DFT results

r2SCAN gives triclinic K₄PbO₄ (P1̄) a 45 component of the elastic stiffness tensor in Voigt notation of -0.9 GPa, a 46 component of the elastic stiffness tensor in Voigt notation of 1.7 GPa and a 56 component of the elastic stiffness tensor in Voigt notation of -0.2 GPa.

HSE06 predicts that monoclinic Tl₂Np₂O₇ (C2/m) has a theoretical Eg of 2.74 eV.

r2SCAN predicts that Y2CoAu (P4/mmm) has a L* of 73, an a* value of -1, a colour coordinate b* of 6 and a C*ab of 6.

r2SCAN predicts that Sr2MgNi4Ge3 (P-4m2) has a ρλ product along the least favorable axis of 22.6 ×10⁻¹⁶ Ω m².

r2SCAN gives Y3Rh8Cu (R3m) an imaginary part of the interband dielectric function at 0.5 eV of 72, an imaginary part of the interband dielectric function at 0.75 eV of 67, an imaginary part of the interband dielectric function at 1 eV of 65, an imaginary part of the interband dielectric function at 1.25 eV of 51, an imaginary part of the interband dielectric function at 1.5 eV of 40 and an imaginary part of the interband dielectric function at 2 eV of 28.

r2SCAN+rVV10 predicts that monoclinic C₈H₁₇B₁₀NO (P2₁) has a distance to the convex hull of 236 meV atom⁻¹, a cohesive energy of 4.80 eV per atom and a volumetric mass density of 1.25 g cm⁻³.

r2SCAN gives trigonal Sc₂AlF₉ (P3̄m1) a 11 component of the elastic stiffness tensor in Voigt notation of 176 GPa, a 12 component of the elastic stiffness tensor in Voigt notation of 58.5 GPa, a 13 component of the elastic stiffness tensor in Voigt notation of 91.3 GPa, a 33 component of the elastic stiffness tensor in Voigt notation of 144 GPa, a 44 component of the elastic stiffness tensor in Voigt notation of 91.7 GPa and a 14 component of the elastic stiffness tensor in Voigt notation of -46.8 GPa.

r2SCAN+U gives cubic Ba₂NpTiO₆ (Fm3̄m) a distance to the convex hull of 13 meV atom⁻¹ and a volumetric mass density of 7.31 g cm⁻³.

r2SCAN+rVV10 gives UTe4Cl6 (C2/m) a density of states at the Fermi level with spin-orbit coupling of 0.58 per eV per atom.

r2SCAN gives orthorhombic Sc₁₁Cu₄Al₉ (Cmmm) an average QTAIM atomic volume of Sc of 12.2 Å3, an average QTAIM atomic volume of Cu of 21.7 Å3 and an average QTAIM atomic volume of Al of 24.3 Å3.

r2SCAN gives cubic Li₁₅Ge₄ (I4̄3d) an average Li Bader charge of 0.84 e and an average Ge Bader charge of -3.16 e.

r2SCAN+rVV10 gives tetragonal Rb₃Ag₂Br₇ (I4/mmm) a volume-specific absorption cross-section σ_abs/V of a small sphere in H₂O (400–700 nm) of 9.8 μm²/μm³ and a volume-specific absorption cross-section σ_abs/V of a small sphere in H₂O (700–1350 nm) of 33 μm²/μm³.